Crystal & Case & Functional & Remark & Result \\
\hline
gaseous SiHEt3 & name: triethylsilane & binary-encounter-Bethe (BEB) theory on G0W0 levels//ωB97X-D3(BJ) & not checked against measurements & electron energy at the peak of the ionisation cross section 70 eV \\
hydrogen interstitial (H_i) in amorphous In-Si oxide with In:Si = 5:1 & - & HSE06 (relaxed in HSE06) & a learned potential made the glass; not checked against measurements & σ(E$_{m}$,min) over sites, proton hop to another O, q = +1 0.29 eV \\